Calculated properties

When amorphous aluminum magnesium oxynitride (Mg/(Al+Mg) = 0.47, N/(N+O) = 0.09) is calculated with r²SCAN+rVV10 (remark: a learned potential made the glass), the harmonic cV at 500 K is 1.05 J/(g K) and the harmonic cV at 600 K is 1.10 J/(g K). When a native nitrogen interstitial (N_i) in a-Al–N–O (42.9 at.% Al, 14.3 at.% N and 42.9 at.% O) (site-to-site average) is calculated with DFT-r2SCAN (remark: the same calculation in HSE06 failed its lab check in oxides; a learned potential made the glass), the (+1/0) donor level above the valence band is 1.01 eV, the (0/−1) acceptor level above the valence band is 1.62 eV, the (−1/−2) double acceptor level above the valence band is 2.42 eV, the (−2/−3) triple acceptor level above the valence band is 2.12 eV, the (+1/−1) transition level above the valence band is 1.32 eV and the (0/−2) transition level above the valence band is 2.02 eV. We ran r²SCAN with HSE06's shift on amorphous B69Ca17Al14 oxide (remark: a learned potential made the glass) and found that its calculated Tauc band gap is 7.127 eV and its n at 633 nm is 1.571. When amorphous Ta67Bi21Al6W6 oxide is calculated with r²SCAN+rVV10 (remark: a learned potential made the glass; this method failed its lab check; its conductivities tend to be low), the thermal conductivity (Allen-Feldman, 600 K) is 0.724 W/m-K.